At the OFR2 level, Ti₃NbCu₂ (P4/mmm, #123) (under biaxial strain of +2.4% in the (100) plane, other dimensions fixed) shows a density of states within about 0.2 eV of the Fermi level of 1.558 states/eV per atom. At the r²SCAN+rVV10+SOC level, Pd3In2Sn3 (R-3m) (at 10 GPa) shows a density of states within about 0.2 eV of the Fermi level of 0.338 states/eV per atom. At the DFT-PBEsol level, TaMnPt6 (P4/mmm) shows a lowest optical phonon at the zone centre (negative if imaginary) of 87.05 cm⁻¹. At the MACE-MPA-0 (machine-learned potential) level, Ga₅N₂P₂As (Imm2, #44) (+2% [010] uniaxial strain) shows an energy relative to the unstrained cell of 2.273 meV/atom and a uniaxial stress, positive in tension of 2.115 GPa.